Simulation summary

isolated neutral B–Ni atom pair, lowest electronic state found, interaction energy divided by the bare nuclear Coulomb repulsion
functional: scalar-relativistic r²SCAN
remark: not checked against measurements
Coulomb screening function at an internuclear distance of 0.8 Å: 0.0185
Coulomb screening function at an internuclear distance of 0.9 Å: 0.0112
Coulomb screening function at an internuclear distance of 1 Å: 0.00652
Coulomb screening function at an internuclear distance of 1.1 Å: 0.00331
Coulomb screening function at an internuclear distance of 1.2 Å: 0.00103
Coulomb screening function at an internuclear distance of 1.3 Å: -0.000596

β-gallium(III) oxide (C2/m), interstitial Ca, in the lowest-energy configuration along its migration path
functional: HSE06 hybrid DFT
remark: a rival form or path lies close; not checked against measurements
V$_{rel}$ (q = +2, E$_{F}$ = VBM): 19.0 Å3
trace of the relaxation volume tensor for q = +2, E$_{F}$ at the CBM: 33.8 Å3